DFT results

[r²SCAN] NaBa2AmO6 (space group Fm-3m, cubic): 2p orbital population per O atom (occupied states) = 4.8, barycentre of the filled part of the O 2p band referenced to the valence band edge Ev = -2.52 eV
[r2SCAN+rVV10] hydrogen sulphide (space group Pbcm, orthorhombic): elastic tensor component C11 = 15.4 GPa, elastic tensor component C12 = 6.3 GPa, elastic tensor component C13 = 4.9 GPa, elastic tensor component C22 = 20.5 GPa, elastic tensor component C23 = -0.6 GPa, elastic tensor component C33 = 19.2 GPa